formula; case; method; remark; shortest W-W internuclear distance in the cluster [Å]; min. distance to a surface oxygen atom [Å]; Σq_Bader over the cluster atoms [e]; Hirshfeld net spin population N↑ − N↓ of the cluster [μB]; adhesion energy from a single-point free-cluster reference at the supported geometry (positive if bound) [eV]
a 5-atom W cluster on TiN(111), with a full layer of O in the places of the next N, and H on one O in three; lowest heaped or upright form; r²SCAN+rVV10; an idealized termination; 2.35; 2.07; 1.59; 0.0; 5.06